Experiment gives unstrained RuO2 (rutile, P42/mnm) a band gap of 0 eV (metallic, no gap).
Task: estimate the LDA result for RuO2 [P42/mnm] (+2.25% shear strain between [100] and [001]).
Answer: computed energy gap 0.00 eV

Task: estimate the PBEsol result for Ba4SbBr5 [C2/m] (remark: doubtful).
Answer: hole effective mass m_h* harmonically averaged over directions 1.549 m_e

Q: What does HISS+SOC give for Hg3Zn5S6Te2 [P3m1]?
A: The cell volume per atom is 23.8 Å³/atom.

Task: estimate the LDA result for C16H8N2 [P-1] (at 3 GPa).
Answer: hole effective mass m_h* harmonically averaged over directions 2.064 m_e

Task: estimate the SCAN result for Sn2WZrS8 [C2/m] (remark: doubtful: it includes the strain energy of another functional's geometry).
Answer: formation energy from the elements -0.73 eV atom⁻¹

Task: estimate the PET-OMat-S (machine-learned potential) result for Lu2SbBi [R-3m].
Answer: G_VRH 29.40 GPa, Hill-averaged Young's modulus 74.96 GPa, c11 92.43 GPa, c12 30.87 GPa, c13 42.88 GPa and c33 80.96 GPa

Task: estimate the r2SCAN result for Ag2HgGeO4 [C2].
Answer: cell volume per atom 14.8 Å³/atom

Task: estimate the PBEsol result for CrRu3 [Pmmn].
Answer: Debye temperature from elastic constants 560.8 K

Task: estimate the PET-OMAD-S (machine-learned potential) result for Ca2BaNP [P4/mmm] (at 4.5 GPa).
Answer: cell volume per atom 22.3 Å³/atom

Task: estimate the evGW@r2SCAN result for Rb2CdPbTe4 [P4/nbm].
Answer: computed energy gap 0.84 eV

Q: What does sX-LDA give for Ga2SrAsPO7 [R3] (on the lattice of CaGa2AsPO7)?
A: The computed energy gap is 4.65 eV.

Q: What does BLYP give for RhNiPd4 [Amm2]?
A: The DOS within ~0.2 eV of E_F is 1.710 states/eV per atom, the electron spin polarization in an energy window around E_F is -53.84 % and the largest local magnetic moment (spin contribution) is 0.989 μB.